First-principles data

With WC, we obtain for CuBiF$_4$ in R-3m, #166 (at 10 GPa) a calculated E$_{gap}$ of 1.0 eV.

With PBE+D3, we obtain for 6H-cadmium iodide in P-3m1, #164 (+3% (0001) biaxial strain) a calculated E$_{gap}$ of 2.1 eV. In experiments on unstrained CdI2 (phase not stated), the band gap is 3.48 eV.

With LAK, we obtain for RhMoAl2 in P4/mmm a calculated E$_{gap}$ of 0.0 eV.

Calculations on a sheet of CaH$_4$HgO$_4$ with HSE03 yield a calculated E$_{gap}$ of 3.0 eV.

With DFT (PBE), we obtain for Ge3Si3N8 in R3 (+2.4% biaxial strain in the (10-10) plane) a calculated E$_{gap}$ of 2.3 eV.

Calculations on SnSiC$_2$ in P3m1, #156 with r2SCAN meta-GGA yield a calculated E$_{gap}$ of 2.0 eV.

With TPSS, we obtain for TiVGa$_5$ in Pmc2$_1$, #26 (+2% (010) biaxial strain) a calculated E$_{gap}$ of 0.0 eV.

With vdW-DF2, we obtain for HfO2 in C2/m (-1.6% biaxial strain in the (100) plane) a calculated E$_{gap}$ of 4.8 eV. When unstrained HfO2 (amorphous) is measured, the band gap is 5.7 eV (electron energy loss spectroscopy).

Calculations on Sr2ZrVO6 in P4/mmm (+3% biaxial strain in the (001) plane) with HSE06 hybrid DFT (remark: doubtful: the run may have ended in a false, metastable or unconverged electronic or spin state) yield a calculated E$_{gap}$ of 0.0 eV.

With GFN1-xTB (tight binding), we obtain for a sheet of MoSe$_2$ (molybdenum diselenide) (+0.5% uniaxial strain along the shortest lattice vector) a calculated E$_{gap}$ of 1.3 eV.

Calculations on CsPt$_2$Te$_3$ in R-3m, #166 with BLYP yield a calculated E$_{gap}$ of 0.7 eV.

Calculations on ZrMoO$_5$ in I4mm, #107 (at 5 GPa) with HSEsol yield a calculated E$_{gap}$ of 2.2 eV.

With DFT (PBE), we obtain for PbAl$_2$ZrO$_6$ in R32, #155 a calculated E$_{gap}$ of 2.1 eV.

With revPBE, we obtain for FeAuB$_8$ in C2/m, #12 (remark: doubtful) a calculated E$_{gap}$ of 0.0 eV.

With DFT (PBEsol), we obtain for MgHfO$_3$ (magnesium hafnate) in P4mm, #99 (cell parameters taken from MgTiO$_3$) a calculated E$_{gap}$ of 2.1 eV.

With HSE06 hybrid DFT, we obtain for Al$_4$PAs$_3$ in Cm, #8 (cell parameters taken from Ga$_4$PAs$_3$) a calculated E$_{gap}$ of 2.4 eV.

Calculations on In$_6$GaSbAs$_6$ in R3m, #160 (at 1.5 GPa) with PBE0 yield a calculated E$_{gap}$ of 0.8 eV.

Calculations on a sheet of Bi2Te3 (+2.25% biaxial strain in its plane) with r2SCAN meta-GGA yield a calculated E$_{gap}$ of 1.0 eV.

With GW (G0W0@PBE), we obtain for wurtzite GaAs in P63mc (+2% biaxial strain in the (10-10) plane) a calculated E$_{gap}$ of 0.9 eV. Experimentally, GaAs (phase not stated) has a band gap of 1.43 eV (low-temperature grown).

Calculations on orthorhombic tridymite (silica) in C222$_1$, #20 (-2.4% (100) biaxial strain) with GLLB-SC yield a calculated E$_{gap}$ of 10.0 eV. In experiments on unstrained SiO2 (phase not stated), the band gap is 9.0 eV (300 K).

Calculations on I-AuBr in I41/amd (+2% biaxial strain in the (110) plane) with PBEsol+D3(BJ) yield a calculated E$_{gap}$ of 1.7 eV.

With DFT (PBE), we obtain for VWO$_5$ in I4mm, #107 (at 5 GPa) a calculated E$_{gap}$ of 0.0 eV.

Calculations on 4H-silicon carbide in P6$_3$mc, #186 (-1% (0001) biaxial strain) with GW (G0W0@PBE) yield a calculated E$_{gap}$ of 3.0 eV. Experimentally, unstrained SiC (4H, P63mc) has a band gap of 3.26 eV (indirect).

With GW (G0W0@PBE), we obtain for NbCoSn in F-43m, #216 a calculated E$_{gap}$ of 0.9 eV.